With transition-state theory on r2SCAN+rVV10, we obtain for one Ar atom in densified SiO2 glass (diffusion bottleneck of a single cell, in an Si10O10 ring, centered 1.99 Å from the closest atom of the guest-free glass, closest contact d(Ar–O) = 2.53 Å) (remark: not checked against measurements; the glass is a bond-switching model; uncertain by an order of magnitude or more; a real film may be far more permeable) a base-10 logarithm of the gas permeability of that cell in mol/(m·s·Pa) at 25 °C in the dilute limit of -53.9, a base-10 logarithm of the gas permeability of that cell in mol/(m·s·Pa) at 200 °C in the dilute limit of -39.3, a base-10 logarithm of the gas permeability of that cell in mol/(m·s·Pa) at 400 °C in the dilute limit of -31.8 and a base-10 logarithm of the gas permeability of that cell in mol/(m·s·Pa) at 900 °C in the dilute limit of -24.3.